Calculated properties

With DFT (PBEsol), we obtain for the tantalum carbide Ta₅C₆ [P6₃/mcm] a heat of formation of -0.2 eV atom⁻¹. With DFT (PBE), we obtain for the hafnium nitride Hf₃N₄ [I-43d] a heat of formation of -1.7 eV atom⁻¹. Calculations on CdPb₃SeTe₃ [Pmmm] with DFT (r2SCAN) yield a heat of formation of -0.5 eV atom⁻¹. With DFT (PBE), we obtain for a nanosheet of BiNiSbTe₄ a heat of formation of -0.1 eV atom⁻¹. Calculations on intermetallic ScTaGa₂ [Pmmm] with DFT (PBEsol) yield a heat of formation of -0.4 eV atom⁻¹. With DFT (PBEsol), we obtain for ordered HgS₀.₂₅Se₀.₅Te₀.₂₅ [Cm] a heat of formation of -0.2 eV atom⁻¹. Calculations on intermetallic Pd₄InBi [P-6m2] with PET-OMat-S (machine-learned potential) yield a heat of formation of -0.3 eV atom⁻¹. With SevenNet-0 (machine-learned potential), we obtain for the lead cadmium telluride PbCdTe₂ [I4/mcm] a heat of formation of -0.3 eV atom⁻¹.